Computed values

At the PBE+D3(BJ) level, NaBBr4 (space group Cmcm) (remark: doubtful: it relaxed to a cell whose proportions differ from the given one's by over 8%) shows a formation energy of -1.07 eV per atom.
At the LDA level, ZnSn3O4 (space group P4mm) (remark: doubtful: it includes the strain energy of another functional's geometry) shows a formation energy of -1.42 eV per atom.
At the WC level, Ta2WCo9 (space group R3m) (remark: doubtful: it includes the strain energy of another functional's geometry) shows a formation energy of -0.23 eV per atom.
At the GGA-PBEsol level, CsKAgInCl6 (space group P42/mmc) shows a formation energy of -1.38 eV per atom.
At the MACE-MPA-0+D3(BJ) (machine-learned potential) level, Sn2ZrS6 (space group P-3m1) shows a formation energy of -0.92 eV per atom.
At the MACE-MPA-0 (machine-learned potential) level, ordered Sn0.5Ge0.5O (space group Cmc21) (remark: doubtful: it includes the strain energy of another functional's geometry) shows a formation energy of -1.21 eV per atom.
At the PW91 level, BaSr3F8 (space group C2/m) (remark: doubtful: it includes the strain energy of another functional's geometry) shows a formation energy of -3.93 eV per atom.
At the GGA-PBE level, HfSiC2 (space group P3m1) (ordered P3m1 structure with 12% unlike-atom pairs) (remark: doubtful: it includes the strain energy of another functional's geometry) shows a formation energy of -0.11 eV per atom.
According to PET-OMat-S (machine-learned potential), Sc3B5N8 (space group C2) has a formation energy of -1.14 eV per atom.
At the PET-OMat-S (machine-learned potential) level, Ga2Al2NAs3 (space group Cm) shows a formation energy of -0.33 eV per atom.
According to LDA, NiAs-type cobalt monoarsenide has a formation energy of -0.39 eV per atom. As measured, CoAs (Pnma) has a formation enthalpy of -40.6 kJ/mol (298.15 K).
According to GGA-PBE, Ni3Pd3Sb2 (space group I-4m2) (remark: doubtful: it includes the strain energy of another functional's geometry) has a formation energy of -0.14 eV per atom.
According to r²SCAN, Mg2Cd3Hg3Se8 (space group P222) has a formation energy of -0.73 eV per atom.
At the LDA level, ordered Cd0.5Hg0.5S (space group P-6m2) (remark: doubtful: it includes the strain energy of another functional's geometry) shows a formation energy of -0.24 eV per atom.
At the GGA-PBE level, PbPd3Se4 (space group Pmmm) shows a formation energy of -0.20 eV per atom.
At the AM05 level, HfSi4C5 (space group I-4m2) (remark: doubtful: it includes the strain energy of another functional's geometry) shows a formation energy of -0.11 eV per atom.
At the MACE-MPA-0 (machine-learned potential) level, MgZn2S2Te (space group Imm2) shows a formation energy of -0.81 eV per atom.
According to r²SCAN, AsNbO4 (space group Pnna) has a formation energy of -2.16 eV per atom.
According to r²SCAN, 6H-SiC (space group P63mc) (started as P63mc (form 2)) has a formation energy of -0.36 eV per atom. Experimentally, it has a formation enthalpy of -63.5 kJ/mol (6H).
According to GGA-PBE, WIr (space group P4/mmm) has a formation energy of -0.29 eV per atom.
According to rSCAN, Tl5Ga3 (space group C2/m) (remark: doubtful: it includes the strain energy of another functional's geometry) has a formation energy of 0.19 eV per atom.
According to PW91, Mn6FeNi7 (space group P4/mmm) (remark: doubtful: it includes the strain energy of another functional's geometry) has a formation energy of -0.09 eV per atom.
At the MACE-MPA-0+D3(BJ) (machine-learned potential) level, GdGa3O6 (space group Cm) shows a formation energy of -2.41 eV per atom.
At the GGA-PBE level, MgHgS2 (space group R3m) shows a formation energy of -0.80 eV per atom.